Computed values

When K$_{\mathrm{Cs}}$ in Cs$_{2}$SrF$_{4}$ in I4/mmm (1 in 10) is calculated with AK13, the calculated largest energy gap near the Fermi level is 9.238 eV and the calculated E$_{gap}$ (HOMO-LUMO) is 9.238 eV.
We ran DFT-LDA on Au$_{\mathrm{Ti}}$ in orthorhombic perovskite BaTiO$_{3}$ (1 in 6) (remark: doubtful: it includes the strain energy of another functional's geometry) and found that its energy of substitution is 10.5 eV.
We ran DD-RSH-CAM on wurtzite MgTe and found that its calculated largest energy gap near the Fermi level is 3.728 eV and its calculated E$_{gap}$ (HOMO-LUMO) is 3.728 eV. As measured, MgTe (P63mc) has a band gap of 3.49 eV (β, wurtzite, direct).
We ran PBEsol+DMFT on MoMnIrSi in F-43m and found that its highest long-lived on-site d-electron moment in the paramagnetic (PM) phase is 2.702 μ_B and its instantaneous d-shell moment (maximum over sites) is 3.037 μ_B.
We ran SevenNet-0 (machine-learned potential) on the (010) surface of LaCuO3 in Pbcm (12.6 Å film) and found that its specific surface energy is 0.8 J/m^2.
We ran r2SCAN meta-GGA on Pb$_{4}$CdTeS$_{4}$ in Immm and found that its hole effective mass (harmonic mean over directions) is 0.201 m0.
We ran OFR2 on Li6Be3Si2Ge in Imm2 and found that its hole effective mass (harmonic mean over directions) is 0.121 m0 and its formation energy referenced to the F-43m phases of Li$_{2}$BeSi and Li$_{2}$BeGe is -0.134 meV/atom.
When the (101) facet of Mg$_{4}$NbRh$_{5}$ in P4/mmm (12.2 Å film) is calculated with rev-vdW-DF2, the electronic DOS in a window of about ±0.2 eV centered on the Fermi energy is 0.671 states/eV per atom.